Computed values

GFN1-xTB (tight binding) gives AlB<sub>3</sub>P<sub>2</sub>As<sub>2</sub> [P3m1] (ε<sub>biax</sub> = -2% in the (0001) plane) a volume of 14.0 Å³ per atom.
PET-MAD-S 1.6 (machine-learned potential) predicts that Cu<sub>3</sub>GeN [Pm-3m] has a lowest optical phonon at the zone centre (negative if imaginary) of -70.37 cm⁻¹.
DFT-LDA gives BiSb<sub>3</sub>S<sub>6</sub> [Cm] (under an applied pressure of 1.5 GPa) (remark: doubtful: the gap is so narrow that the bands may be crossed or inverted) a theoretical band gap of 0.11 eV.
DFT-LDA gives SnSiGe<sub>2</sub> [Pmm2] a volume of 24.2 Å³ per atom.
r²SCAN predicts that KTlPb2Cl6 [R3] (+2% biaxial strain in the (10-10) plane) has a lowest optical phonon at the zone centre (negative if imaginary) of 38.22 cm⁻¹, a mean electronic relative permittivity of 3.489 and a long-wavelength refractive index (mean over directions) of 1.868.
HSE gives Hf<sub>2</sub>ZnCaO<sub>6</sub> [Imm2] (remark: doubtful: it includes the strain energy of another functional's geometry) a formation energy of -3.11 eV per atom.
SevenNet-0 (machine-learned potential) gives Rh<sub>2</sub>Zr [P6<sub>3</sub>/mmc] a shear modulus (Hill average) of 18.42 GPa, a Young's modulus (Hill average) of 53.42 GPa, an elastic constant C11 of 224.4 GPa, an elastic constant C12 of 189.9 GPa, an elastic constant C13 of 127.2 GPa and an elastic constant C33 of 262.6 GPa.
DFT-LDA gives HgMgRb<sub>2</sub>F<sub>6</sub> [Fm-3m] (remark: doubtful) a hole mass (harmonic mean over directions) of 3.890 m_e.
GGA-PBEsol gives OsSrCs<sub>2</sub>O<sub>6</sub> [Fm-3m] (remark: doubtful) a mean electronic relative permittivity of 4.588 and a long-wavelength refractive index (mean over directions) of 2.142.
r²SCAN+rVV10+SOC predicts that In<sub>2</sub>CdGeN<sub>4</sub> [I-42m] has a volume of 14.2 Å³ per atom.
HSE gives Pd<sub>3</sub>La<sub>2</sub>Ca [P4/mmm] a density of states within about 0.4 eV of the Fermi level of 0.494 states/eV per atom.
r²SCAN predicts that Cd<sub>5</sub>S<sub>3</sub>Te<sub>2</sub> [I-4m2] (-2.25% strain along [001], no Poisson relaxation) (remark: without LO-TO splitting) has a highest zone-center phonon frequency of 278 cm⁻¹.
HSE gives Sn<sub>5</sub>Si<sub>2</sub>C [P3m1] (under an applied pressure of 4 GPa) (remark: without LO-TO splitting) a highest zone-center phonon frequency of 731 cm⁻¹.
GGA-PBEsol predicts that BiSr<sub>2</sub>Cl [R-3m] has a hole mass (harmonic mean over directions) of 0.269 m_e, a shear modulus (Hill average) of 12.07 GPa, a Young's modulus (Hill average) of 30.86 GPa, an elastic constant C11 of 46.22 GPa and an elastic constant C12 of 20.95 GPa.
GGA-PBEsol predicts that WTa2Al [P42/mmc] has a lowest optical phonon at the zone centre (negative if imaginary) of -37.21 cm⁻¹.
HSE predicts that Al<sub>4</sub>InAs<sub>2</sub>Sb<sub>3</sub> [Cm] (under uniaxial strain of +1% in the [010] direction) has a lattice constant a of 14.10 Å, a lattice constant b of 4.316 Å, a lattice constant c of 10.46 Å, a density of 4.428 g/cm³, a mean distance to the nearest neighbour of 2.570 Å and a shortest distance from In to its first shell of neighbours of 2.773 Å.